When O diffusion along the coherent interface of Ir(111) with Ru(0001) (matched at 1:1 surface cells, rotated by 0°, Ru strained by 0.5% and 0.5%) is calculated with PBEsol (remark: the same calculation in r2SCAN missed its lab check; an idealized interface), the energy change on segregation from the lowest-energy site in bulk Ir (negative if energetically favourable) is -0.79 eV.

When Si migration along the Ti-terminated Ir(111)/TiN(111) coincidence interface (matched at 16:13 surface cells, rotated by 13.9°, TiN strained by 0.8% and 0.8%) is calculated with RPBE (remark: the same calculation in r2SCAN missed its lab check; an idealized interface; metastable, as the host can rebuild around the defect), the energy change on segregation from the lowest-energy site in bulk Ir (negative if energetically favourable) is -0.09 eV.

We ran RPBE on Ru at the Σ3 (112)[1-10] symmetric tilt grain boundary in fcc Ir (1.38 solute atoms per nm²) (remark: the same calculation in r2SCAN missed its lab check; the solute's site lies off the boundary plane) and found that its minimum segregation energy over all sites, relative to the most stable bulk Ir site (negative if bound) is 0.01 eV.

We ran RPBE on P diffusion along the coincidence interface between Ir (111) and the O-terminated (0001) face of α-quartz SiO2 (matched at 13:4 surface cells, rotated by 13.9°, SiO2 strained by -0.4% and -0.4%) (remark: the same calculation in r2SCAN missed its lab check; an idealized interface; metastable, as the host can rebuild around the defect) and found that its energy change on segregation from the lowest-energy site in bulk Ir (negative if energetically favourable) is -3.41 eV.